DFT results

- CsLi2Cl2I (P2_1/m): hybrid DFT (HSE06) enthalpy of formation -1.84 eV per atom
- ZrVLi (P4/nmm), at 2.5 GPa: DFT (r2SCAN) electronic density of states near the Fermi level (within about 0.2 eV) 0.829 states/eV per atom
- MgInAlO4 (Imma): DFT (r2SCAN) a-axis lattice constant 5.918 angstrom, b 6.128 angstrom, cell length c 8.591 angstrom, density 4.905 g cm⁻³, avg. NN distance r_NN 1.973 angstrom
- Sr2HgO2Cl2 (C2/m), +1% biaxial strain in the (001) plane, other dimensions held: hybrid DFT (HSE06) calculated min. direct gap 5.295 eV
- ordered PbGe0.5Sn0.5 (P3m1), -2.4% biaxial strain in the (0001) plane, other dimensions held: HSE03 calculated bandgap energy 0.00 eV
- double perovskite Ba2ScSbO6, +0.75% biaxial strain in the (001) plane: DFT (PBEsol) lowest zone-center optical phonon frequency (negative if imaginary) 96.89 cm^-1, average electronic part of the relative permittivity 4.617, directionally averaged long-wavelength refractive index 2.149, birefringence (n_e − n_o) 0.003
- ZnSiN2 (I-42d), +3% biaxial strain in the (110) plane, other dimensions held: mBEEF strain-induced change in total energy 29.60 meV atom⁻¹, average in-plane stress (σ_xx + σ_yy)/2 (tensile > 0) 13.85 GPa
- Y2AgHgGa4Al2 (C222): DFT (PBEsol) volume per atom 19.0 Å^3/atom